Relaxed structures from a DFT study of the aqueous equilibrium [Ti(C2O4)2(OH)2]²⁻ + C2H2O4 ⇌ [Ti(C2O4)3]²⁻ + 2 H2O; ligand, in any protonation state: oxalate

They can include metastable forms and fragments. Learned potentials proposed many of the starting structures.

A dissolved species (6 C, 12 O and 1 Ti atoms, charge -2, singlet), relaxed in B3LYP-D4 in a continuum of water:
19
pbc="F F F"
Ti 0.003 0.004 0.002
O -1.423 0.893 -1.021
C -1.24 1.167 -2.281
O -2.038 1.699 -3.029
C 0.181 0.722 -2.748
O 0.841 0.169 -1.771
O 0.577 0.886 -3.886
O 1.063 1.517 0.674
C 0.746 2.076 1.807
O 1.317 3.01 2.337
C -0.502 1.386 2.439
O -0.926 0.411 1.687
O -0.981 1.743 3.498
O -0.947 -1.714 -0.133
C -0.328 -2.819 0.171
O -0.792 -3.942 0.129
C 1.141 -2.534 0.611
O 1.4 -1.258 0.573
O 1.909 -3.417 0.941

A dissolved species (6 C, 2 H, 13 O and 1 Ti atoms, charge -2, singlet), relaxed in B3LYP-D4 in a continuum of water:
22
pbc="F F F"
Ti -0.108 0.908 0.302
O 2.706 0.655 3.214
C 1.871 0.471 2.342
O 1.229 1.397 1.697
C 1.459 -0.957 1.874
O 0.565 -0.914 0.95
O 1.962 -1.962 2.364
O -0.484 -1.171 -2.849
C 0.827 -1.161 -2.946
O 1.41 -1.755 -3.83
C 1.64 -0.353 -1.887
O 0.991 0.572 -1.261
O 2.824 -0.607 -1.745
O -1.571 0.741 1.658
C -2.668 0.127 1.357
O -3.619 -0.069 2.099
C -2.669 -0.366 -0.121
O -1.567 -0.023 -0.728
O -3.594 -0.986 -0.609
O -0.358 2.65 -0.053
H -0.869 -0.692 -2.058
H 0.024 3.495 0.229

A dissolved species (6 C, 2 H, 13 O and 1 Ti atoms, charge -2, singlet), relaxed in B3LYP-D4 in a continuum of water:
22
pbc="F F F"
Ti 0.28 -0.087 -0.015
O 0.603 -1.841 0.839
C -0.248 -2.373 1.665
O -0.158 -3.482 2.164
C -1.42 -1.401 1.96
O -1.311 -0.313 1.283
O -2.31 -1.684 2.754
O -0.968 -1.1 -1.254
C -0.849 -0.951 -2.53
O -1.559 -1.451 -3.391
C 0.356 -0.035 -2.888
O 1 0.326 -1.822
O 0.636 0.27 -4.035
O -0.964 1.481 -0.519
C -0.936 2.54 0.207
O -1.645 3.533 0.085
C 0.151 2.45 1.314
O 0.829 1.344 1.22
O 0.328 3.325 2.144
O 2.446 -0.372 0.081
H 2.961 0.391 -0.234
H 2.78 -0.571 0.972

A dissolved species (6 C, 2 H, 13 O and 1 Ti atoms, charge -2, singlet), relaxed in B3LYP-D4 in a continuum of water:
22
pbc="F F F"
Ti -0.33 -0.941 0.401
O 1.365 1.074 3.462
C 0.641 0.501 2.667
O 1.022 -0.137 1.602
C -0.909 0.449 2.835
O -1.466 -0.228 1.883
O -1.477 0.99 3.77
O 3.803 0.759 -1.416
C 2.592 0.697 -1.32
O 1.88 1.694 -0.845
C 1.849 -0.577 -1.81
O 1.026 -1.137 -0.991
O 2.12 -0.999 -2.925
O -1.966 -1.175 -0.711
C -2.448 -0.201 -1.419
O -3.453 -0.248 -2.111
C -1.585 1.092 -1.314
O -0.596 0.936 -0.496
O -1.85 2.098 -1.954
O -0.346 -2.665 0.885
H 0.898 1.498 -0.761
H -0.769 -3.478 0.568

A dissolved species (6 C, 2 H, 13 O and 1 Ti atoms, charge -2, singlet), relaxed in B3LYP-D4 in a continuum of water:
22
pbc="F F F"
Ti -0.246 0.058 0.139
O 0.711 0.104 1.857
C 1.984 0.368 1.918
O 2.678 0.297 2.917
C 2.534 0.812 0.533
O 1.627 0.77 -0.375
O 3.701 1.159 0.39
O 0.84 -1.662 -0.205
C 0.224 -2.787 -0.308
O 0.732 -3.882 -0.518
C -1.306 -2.615 -0.125
O -1.606 -1.381 0.151
O -2.099 -3.536 -0.222
O -0.717 1.941 -0.304
C -0.777 2.329 -1.538
O -0.925 3.477 -1.927
C -0.652 1.122 -2.512
O -0.46 0.017 -1.873
O -0.743 1.256 -3.724
O -1.826 0.66 1.523
H -1.649 1.492 1.995
H -2.023 -0.002 2.208

A dissolved species (6 C, 2 H, 13 O and 1 Ti atoms, charge -2, singlet), relaxed in B3LYP-D4 in a continuum of water:
22
pbc="F F F"
Ti 0.216 -0.754 0.252
O 0.076 -0.88 -3.855
C -0.061 -0.955 -2.638
O 0.694 -0.43 -1.741
C -1.244 -1.753 -2.009
O -1.223 -1.712 -0.709
O -2.076 -2.333 -2.687
O -1.098 3.688 -0.752
C -1.563 3.264 0.28
O -2.374 3.975 1.047
C -1.269 1.84 0.833
O -0.49 1.138 0.109
O -1.808 1.524 1.898
O 2.005 0.027 0.675
C 3.025 -0.763 0.788
O 4.177 -0.436 1.021
C 2.615 -2.256 0.591
O 1.34 -2.369 0.361
O 3.42 -3.168 0.656
O -0.564 -0.898 1.87
H -2.628 3.437 1.827
H -1.167 -0.185 2.184

A dissolved species with 12 outer waters (6 C, 24 H, 24 O and 1 Ti atoms, charge -2, singlet), relaxed in B3LYP-D4 in a continuum of water:
55
pbc="F F F"
Ti 0.357 -1.917 -0.063
O -1.07 -0.965 -1.044
C -0.855 -0.583 -2.258
O -1.632 0.061 -2.952
C 0.539 -1.051 -2.765
O 1.171 -1.698 -1.826
O 0.941 -0.841 -3.893
O 1.486 -0.489 0.663
C 1.133 0.131 1.747
O 1.718 1.064 2.267
C -0.176 -0.472 2.329
O -0.601 -1.458 1.608
O -0.701 -0.04 3.345
O -0.678 -3.589 -0.213
C -0.11 -4.721 0.069
O -0.627 -5.824 0.019
C 1.371 -4.514 0.499
O 1.692 -3.256 0.475
O 2.098 -5.44 0.813
O -1.257 2.098 -4.847
H -1.746 2.844 -4.467
H -1.413 1.355 -4.227
O -0.592 2.704 4.27
H -0.599 3.221 3.434
H -0.545 1.775 3.974
O 1.789 5.092 0.91
H 0.92 4.782 1.27
H 2.231 5.522 1.657
O -3.385 -5.879 -0.641
H -2.431 -5.874 -0.416
H -3.65 -6.807 -0.565
O -3.215 -1.103 4.093
H -3.499 -0.57 4.85
H -2.342 -0.732 3.844
O 1.041 1.725 -1.519
H 1.199 1.983 -2.453
H 1.793 2.082 -0.993
O -1.015 1.989 0.257
H -1.868 1.873 -0.216
H -0.321 1.909 -0.441
O -3.346 1.513 -1.228
H -3.684 2.294 -1.691
H -2.878 0.994 -1.915
O 4.699 -4.695 1.689
H 5.158 -5.523 1.891
H 3.81 -4.973 1.382
O 1.451 2.122 -4.27
H 0.505 2.22 -4.532
H 1.61 1.168 -4.369
O 2.968 2.681 0.238
H 2.693 2.098 0.974
H 2.599 3.564 0.482
O -0.597 4.093 1.822
H -0.808 3.339 1.198
H -1.333 4.717 1.736

A dissolved species with 12 outer waters (6 C, 24 H, 24 O and 1 Ti atoms, charge -2, singlet), relaxed in B3LYP-D4 in a continuum of water:
55
pbc="F F F"
Ti 0.194 -0.519 -0.105
O -1.649 -0.688 -0.728
C -1.914 -0.649 -2.002
O -3.007 -0.773 -2.517
C -0.617 -0.404 -2.828
O 0.419 -0.283 -2.051
O -0.617 -0.34 -4.044
O 0.612 1.397 0.11
C 0.367 1.975 1.238
O 0.641 3.133 1.527
C -0.318 1.004 2.235
O -0.434 -0.183 1.718
O -0.684 1.344 3.346
O 0.215 -2.47 0.161
C 1.342 -3.089 0.329
O 1.49 -4.294 0.444
C 2.53 -2.086 0.353
O 2.124 -0.878 0.121
O 3.679 -2.429 0.579
O 2.685 0.37 3.355
H 2.607 1.332 3.524
H 3.481 0.265 2.793
O -0.755 -5.413 -0.933
H -0.009 -5.156 -0.352
H -0.603 -6.349 -1.133
O -2.829 -0.344 4.045
H -3.33 0.042 4.78
H -2.038 0.23 3.948
O -2.478 2.321 0.666
H -2.362 2.313 -0.308
H -3.006 1.525 0.888
O -1.863 -2.789 -4.958
H -1.582 -1.862 -4.828
H -1.563 -3.014 -5.852
O -3.975 0.106 1.555
H -4.905 0.343 1.684
H -3.629 -0.065 2.463
O -2.055 2.635 -2.094
H -1.103 2.644 -2.365
H -2.505 2.103 -2.766
O 0.071 -3.752 -3.085
H -0.32 -4.329 -2.397
H -0.662 -3.503 -3.684
O 4.936 -0.13 1.701
H 4.627 -0.947 1.257
H 5.707 -0.406 2.219
O 2.263 3.13 3.884
H 3.043 3.675 3.698
H 1.659 3.298 3.134
O 1.469 4.524 -0.779
H 0.956 5.346 -0.82
H 1.191 4.095 0.061
O 0.627 2.742 -2.727
H 0.952 3.379 -2.046
H 0.924 1.873 -2.412
